Simulation summary

compound & space group & case & theory & remark & result \\
\hline
PbMgSn2Se4 & Cmmm & - & HSE06 & - & calculated electronic band gap 0.00 eV \\
Zr$_2$Ir$_3$CuSi$_4$ & P-4m2, no. 115 & +1% biaxial strain in the (001) plane & PBEsol & - & calculated electronic band gap 0.00 eV \\
TaPt$_2$Al$_2$Ge & I4/mmm, no. 139 & - & PBEsol & - & frequency of the lowest Γ-point optical mode (negative values denote imaginary frequencies) -48.36 cm-1 \\
SeO2 & P42/mbc & at 1.5 GPa & r2SCAN+D3(BJ) & - & ΔV/V -4.383 % \\
Y$_4$PdAu$_2$Zn & R-3m, no. 166 & -2% uniaxial strain along [11-20] & r²SCAN & - & lattice parameter c 24.80 Å; density ρ 8.534 g/cm3; average distance from each atom to its closest neighbor 3.019 Å; shortest Pd nearest-neighbour distance 3.028 Å; longest Pd–X distance (X = first-shell neighbor) 3.099 Å; mean transverse strain ε$_{trans}$ 0.717 % \\
Sn$_3$InN & Pm-3m, no. 221 & - & PET-OMAD-S (machine-learned potential) & - & aggregate compressional wave velocity V$_P$ 3.065 km s⁻¹; polycrystalline shear wave velocity 0.685 km s⁻¹; elastic Debye temperature θ$_D$ 83.30 K \\
SnAsSe & Pnna, no. 52 & - & rev-vdW-DF2 & - & volume per atom 29.1 A^3/atom \\
TaNbO$_5$ & Pm, no. 6 & - & MACE-MPA-0 (machine-learned potential) & doubtful & ΔE$_f$ -2.88 eV atom⁻¹ \\
monoclinic benzene (C$_6$H$_6$) & P2$_1$/c, no. 14 & - & HSE06+D3(BJ) & - & electron band mass 1.41 m0 \\
CrRh2Te4 & C2/m & - & PET-OMat-S (machine-learned potential) & - & volume per atom 23.2 A^3/atom \\
C5F2BrI2N & P21/c & - & rVV10 & - & volume per atom 19.5 A^3/atom \\
HT-TiPtGe & Pnma, no. 62 & +4.5% shear strain between [001] and [100] & r²SCAN & - & average distance from each atom to its closest neighbor 2.511 Å; shortest Ge nearest-neighbour distance 2.431 Å; longest Ge–X distance (X = first-shell neighbor) 2.861 Å \\
Sr$_2$CaAl$_7$ & P-4m2, no. 115 & - & HSE06 & - & calculated electronic band gap 0.00 eV \\
LuNiZn$_4$ & F-43m, no. 216 & - & revTPSS & - & electronic density of states near the Fermi level (within about 0.2 eV) 0.604 states/eV per atom \\
Pd$_2$InTe & P-6m2, no. 187 & - & BLYP & - & bulk elastic modulus 77 GPa \\
Sc$_4$TiCd$_5$ & P4/mmm, no. 123 & +0.5% biaxial strain in the (110) plane & r²SCAN & doubtful & elastic strain energy 0.568 meV atom⁻¹; mean biaxial stress (tension positive) 0.818 GPa \\
SnTe$_2$ & P6$_3$mc, no. 186 & - & r2SCAN+rVV10 & - & volume per atom 31.9 A^3/atom \\
CaRhPdGe$_2$ & I-4m2, no. 119 & - & LDA & doubtful: it includes the strain energy of another functional's geometry & ΔE$_f$ -0.77 eV atom⁻¹ \\
Sn$_3$Se$_2$Te & Cmc2$_1$, no. 36 & - & r2SCAN+rVV10 & - & E − E(P-3m1) 107.2 meV atom⁻¹ \\
C$_4$H$_6$I$_2$N$_2$Zn & Cmcm, no. 63 & at 0.5 GPa & sX-LDA & - & calculated minimum direct band gap 4.628 eV \\
YMnFeGe$_2$ & I-4m2, no. 119 & - & PBEsol+DMFT & - & largest long-lived d-shell local moment in the paramagnetic state 2.392 μ_B; largest equal-time local magnetic moment of any d shell 2.852 μ_B \\
BaOsF$_6$ & R-3m, no. 166 & - & r2SCANh & - & calculated electronic band gap 1.71 eV \\
In$_5$Ga$_3$Te$_4$Se$_4$ & P3m1, no. 156 & - & TASK & doubtful: the cell may not be fully relaxed & calculated minimum direct band gap 0.890 eV \\
GeHfO3 & Pm-3m & - & BLYP & doubtful & harmonic average of the effective mass of holes over crystal directions 1.661 m0 \\
HgCdSeTe & Pmm2, no. 25 & Pmm2 order with 67% unlike pairs & Stillinger-Weber (force field) & - & relative energy vs. P-4m2 ordering -1.566 meV atom⁻¹ \\
Hf$_2$TiVO$_8$ & Pmm2, no. 25 & -0.8% uniaxial strain along [010] & r²SCAN & - & electronic density of states near the Fermi level (within about 0.4 eV) 0.135 states/eV per atom; spin polarisation of the electronic states near the Fermi level 99.11 %; maximum local spin moment 1.033 μ_B; elastic strain energy 0.741 meV atom⁻¹; uniaxial stress (+ tensile, − compressive) -2.310 GPa \\
ZrRuSi & Pnma, no. 62 & - & r²SCAN & - & density ρ 7.559 g/cm3; average distance from each atom to its closest neighbor 2.569 Å; unit cell dimension a 6.510 Å; unit cell dimension b 4.095 Å; lattice parameter c 7.265 Å; average Zr-site bond length (16 nearest neighbors) 3.074 Å \\
Pb$_2$ZnWO$_6$ & I4/m, no. 87 & - & PBEsol & - & calculated electronic band gap 2.32 eV \\
Hf$_4$SnS$_3$Se$_7$ & P3m1, no. 156 & -0.8% uniaxial strain along [1-100] & r2SCAN+D3(BJ) & - & elastic strain energy 0.657 meV atom⁻¹; uniaxial stress (+ tensile, − compressive) -1.009 GPa \\
TiRh$_7$ & Fm-3m, no. 225 & -1% biaxial strain in the (110) plane & r²SCAN & - & elastic strain energy 4.983 meV atom⁻¹; mean biaxial stress (tension positive) -5.909 GPa \\
Hf$_3$Cu & P4/mmm, no. 123 & - & r²SCAN & - & electronic density of states near the Fermi level (within about 0.2 eV) 0.796 states/eV per atom; mean carrier speed at the Fermi energy 2.740 10⁵ m/s; G$_{Hill}$ 53.99 GPa; VRH Young's modulus 140.7 GPa; Poisson's ratio (Voigt–Reuss–Hill average) 0.303; aggregate compressional wave velocity V$_P$ 3.861 km s⁻¹ \\
NbWCu₂Al₄ & #21 & chemically ordered, C222 & PET-OMAD-S (machine-learned potential) & - & ΔE$_f$ -0.12 eV atom⁻¹ \\